First-principles data

Ba2Zn4GeSi3 (space group P-4m2) by r²SCAN → unscreened intraband plasma energy 4.66 eV, minimum unscreened ħω_p over polarizations 1.87 eV, energy of the lowest plasmon mode 12.48 eV, solar absorptance α_s (opaque) 45 %, daylight transmission at 10 nm thickness 21 %, spectral extent of optical hyperbolicity 0.37 eV
NaTlPb2Br6 (space group R3) by HSE → calculated min. direct gap 3.46 eV, calculated E_gap with SO coupling 2.35 eV, calculated smallest direct gap including spin–orbit coupling (SOC) 2.36 eV